Computed values

DFT-PBEsol gives TaNbO<sub>5</sub> (P2<sub>1</sub>/m) (ε = -3.6% along [010], all other strain components zero) (remark: doubtful) an energy relative to the unstrained cell of 20.88 meV/atom.
HSE06@PBE gives ordered K<sub>1.5</sub>Li<sub>0.5</sub>O (Pn-3m) (4 GPa) a calculated band gap of 3.4 eV.
PBE+D3(BJ) gives CuC<sub>5</sub>N<sub>3</sub>H<sub>4</sub>S (P2<sub>1</sub>) a lattice constant a of 3.737 Å, a lattice constant b of 10.56 Å, a lattice constant c of 8.164 Å, a density of 2.103 g/cm³, a mean distance to the nearest neighbour of 1.234 Å and a β of the conventional cell of 98.39 °.
DFT-PBE gives GeSiN<sub>2</sub>O (Cc) (+1.5% equibiaxial strain in (100)) a lattice constant a of 9.153 Å, a lattice constant b of 5.773 Å, a lattice constant c of 5.106 Å, a density of 3.563 g/cm³, a mean distance to the nearest neighbour of 1.710 Å and a shortest distance from O to its first shell of neighbours of 1.636 Å.
DFT (r2SCAN) gives HfTiZr2O8 (I-42m) (remark: without LO-TO splitting) a top optical phonon of 751 cm⁻¹.
DFT-PBEsol predicts that PbGeC<sub>2</sub> (P-4m2) (uniaxially strained by +2% along [110]) has a lattice constant a of 3.474 Å, a lattice constant c of 4.946 Å, a density of 8.457 g/cm³, a mean distance to the nearest neighbour of 2.082 Å, a shortest distance from Pb to its first shell of neighbours of 2.249 Å and a longest distance from Pb to its first shell of neighbours of 2.249 Å.
PBE+D3(BJ) gives WSSe (P3m1) a volume of 19 Å³ per atom.
DFT (LDA) gives Al<sub>3</sub>B<sub>5</sub>N<sub>8</sub> (Pmm2) (2 GPa) (remark: doubtful) a hole mass (harmonic mean over directions) of 1.400 m_e.